First-principles data

[DFT-r2SCAN] amorphous indium gallium zinc oxide with an atomic ratio of In:Ga:Zn = 2:1:1, O atom (bonded to 1 In, 1 Ga and 1 Zn; 3.99 Å from the defect) at interstitial H (charge +1; as a hydroxyl; nearest metals In at 2.6 Å, Ga at 2.6 Å, In at 2.6 Å, Ga at 2.6 Å and In at 2.9 Å) (remark: such values missed their lab check; a learned potential made the glass; includes a lasting rearrangement of the glass; the sign means little, as η is near 1): electric quadrupole coupling constant C_Q of the O-17 nucleus = -5.17 MHz, EFG asymmetry parameter η = 1
[HSE06 on r²SCAN geometries] amorphous indium gallium zinc oxide with an atomic ratio of In:Ga:Zn = 5:1:6, O atom (bonded to 2 In and 1 Ga; 2.51 Å from the defect) at interstitial H (charge -1; as H on metal; nearest metals In at 1.9 Å, In at 2.0 Å, In at 2.2 Å, Zn at 2.9 Å and In at 3.5 Å) (remark: such values missed their lab check; a learned potential made the glass; usually not the lowest form at this charge; includes a lasting rearrangement of the glass): electric quadrupole coupling constant C_Q of the O-17 nucleus = 4.78 MHz
[DFT-r2SCAN] In2O3 in the amorphous state, O atom (bonded to 3 In at 2.03 to 2.13 Å) (the 2nd highest in coupling of 3 such), quenched, defect-free, sample ID 4 (remark: such values missed their lab check; a learned potential made the glass): electric quadrupole coupling constant C_Q of the O-17 nucleus = 4.99 MHz, EFG asymmetry parameter η = 0.45
[HSE06 on r²SCAN geometries] amorphous InGaZnO4 quenched at 270 K/ps, O atom (bonded to 2 In and 2 Zn at 1.91 to 2.25 Å), quenched, defect-free, sample ID 1 (remark: such values missed their lab check; a learned potential made the glass): electric quadrupole coupling constant C_Q of the O-17 nucleus = 1.88 MHz
[LAK on r²SCAN geometries] a-InZnO (In:Zn = 1:1), O atom (bonded to 1 In and 3 Zn at 2.00 to 2.06 Å), quenched, defect-free, sample ID 3 (remark: such values missed their lab check; a learned potential made the glass): electric quadrupole coupling constant C_Q of the O-17 nucleus = -2.29 MHz
[HSE06 on r²SCAN geometries] a-InGaO (In:Ga = 3:1), O atom (bonded to 3 In; 3.41 Å from the defect) at interstitial H (charge -1; as a hydroxyl; nearest metals In at 2.5 Å, In at 2.7 Å, In at 2.7 Å, In at 2.7 Å and In at 2.8 Å) (remark: such values missed their lab check; a learned potential made the glass; it may ionize in a larger cell; metals trap two of the electrons, and in HSE06 such forms are almost never as stable as charge +1): electric quadrupole coupling constant C_Q of the O-17 nucleus = 6.88 MHz
[LAK on r²SCAN geometries] a-InGaO (In:Ga = 1:1), O atom (bonded to 1 In and 2 Ga; 2.60 Å from the defect) at interstitial H (charge -1; as a hydroxyl; nearest metals Ga at 2.4 Å, In at 2.6 Å, In at 2.7 Å, Ga at 2.8 Å and Ga at 2.9 Å) (remark: such values missed their lab check; a learned potential made the glass; the structure isn't a minimum in HSE06; metals trap two of the electrons, and in HSE06 such forms are almost never as stable as charge +1; includes a lasting rearrangement of the glass): electric quadrupole coupling constant C_Q of the O-17 nucleus = 5.79 MHz
[LAK on r²SCAN geometries] amorphous In-Ga-Zn oxide (In:Ga:Zn = 1:2:1), O atom (bonded to 3 Ga; 2.58 Å from the defect) at an O vacancy holding two H (charge +2; as one H on metal and a hydroxyl; the missing O was bonded to 2 In, 1 Ga and 1 Zn; nearest metals Zn at 2.0 Å, Ga at 2.1 Å, In at 2.5 Å, In at 2.9 Å and Ga at 3.2 Å) (remark: such values missed their lab check; a learned potential made the glass): electric quadrupole coupling constant C_Q of the O-17 nucleus = 4.98 MHz